DFT results

| Formula | Space group | System | Theory | Remark | Surface energy [J m⁻²] | experiment |
|---|---|---|---|---|---|---|
| Ni$_{20}$CsN$_{4}$ (010) surface | Cmmm, no. 65 | - | RPBE | - | 0.49 | - |
| AlGaHf$_{2}$ (104) surface | Amm2, no. 38 | - | r²SCAN | - | 1.98 | - |
| Zn3TaN4 | Pmn21 | (110) surface | r²SCAN | - | 0.99 | - |
| 4H-SiC | P63mc | (0001) surface | r²SCAN | may be polar | 4.30 | SiC (phase not stated): mean surface energy 2.8 J/m² (ceramic) |
| Ge$_{2}$Sb$_{2}$O$_{9}$ (100) surface | C2/c, no. 15 | - | r²SCAN | - | 1.14 | - |
| Ni$_{3}$CoSi$_{4}$ (001) surface | P2$_{1}$/m, no. 11 | non-spin-polarized | r²SCAN | - | 1.94 | - |
| ScBiSr$_{2}$O$_{6}$ (10$\bar{1}$) surface | P2$_{1}$/c, no. 14 | - | r²SCAN | - | 1.27 | - |
| Be3Hg2Si5As10 | I-4 | (120) surface | r²SCAN+rVV10 | - | 1.01 | - |
| NbMnCo | Imma | (010) surface | r²SCAN | - | 2.49 | - |
| Ti2C | P63mc | (0001) surface | r²SCAN | - | 1.92 | - |
| NiZr$_{3}$ (021) surface | Pnma, no. 62 | non-spin-polarized | r²SCAN | - | 1.93 | - |
| Al$_{13}$AsP$_{10}$Se$_{3}$ (10$\bar{1}$0) surface | P3, no. 143 | - | r²SCAN+rVV10 | - | 0.96 | - |
| Rb3VSe4 | Pnma | (120) surface | r²SCAN+rVV10 | - | 0.34 | - |
| La32CTe23 | I-4 | (121) surface | r²SCAN+rVV10 | - | 0.93 | - |
| PdBa$_{2}$H$_{4}$ (20$\bar{1}$) surface | P2$_{1}$/m, no. 11 | - | r²SCAN+rVV10 | - | 0.54 | - |
| BeIr$_{4}$B$_{2}$P (101) surface | I4/mcm, no. 140 | - | GGA-PBEsol | perhaps lowered by a distortion | 1.44 | - |
| Nb3WIr2Pt6 | Amm2 | (213) surface | r²SCAN | - | 2.49 | - |
| Rh$_{9}$Y$_{2}$Sr (01$\bar{1}$8) surface | R$\bar{3}$m, no. 166 | - | r²SCAN | - | 1.80 | - |
| PdAg$_{24}$S$_{7}$Br$_{8}$ (1$\bar{1}$1) surface | P$\bar{1}$, no. 2 | - | r²SCAN | - | 0.14 | - |
| Sr2Pt8As | Amm2 | (131) surface | r²SCAN | - | 1.37 | - |
| Cs$_{2}$SiF$_{6}$ (331) surface | Fm$\bar{3}$m, no. 225 | - | r²SCAN+rVV10 | - | 0.24 | - |
| YCu3O4 | Pm-3n | (111) surface | r²SCAN | - | 1.10 | - |
| Sn$_{2}$SiSe$_{4}$ (110) surface | P2$_{1}$2$_{1}$2$_{1}$, no. 19 | - | r²SCAN+rVV10 | - | 0.29 | - |
| Al$_{3}$InAu$_{2}$ (0001) surface | R$\bar{3}$m, no. 166 | - | r²SCAN | - | 0.74 | - |
| IrAsSe (010) surface | Pca2$_{1}$, no. 29 | - | r²SCAN+rVV10 | - | 1.48 | - |
| L10 AuPd (110) surface | - | - | r²SCAN | - | 1.47 | - |
| NbAs (20$\bar{2}$1) surface | P$\bar{6}$m2, no. 187 | - | r²SCAN | - | 2.00 | - |
| GaBeLiAs$_{2}$ (100) surface | P$\bar{4}$m2, no. 115 | - | r²SCAN | - | 0.69 | - |
| Na$_{6}$SeS$_{5}$ (0001) surface | P31m, no. 157 | - | r²SCAN+rVV10 | may be polar | 0.52 | - |
| Heusler AlZrPd$_{2}$ (211) surface | Fm$\bar{3}$m, no. 225 | - | r²SCAN | - | 1.75 | - |
| trirutile-type MnSb$_{2}$O$_{6}$ (112) surface | - | - | r²SCAN | - | 0.94 | - |
| CsZrTe2 | R-3m | (10-14) surface | r²SCAN+rVV10 | - | 0.37 | - |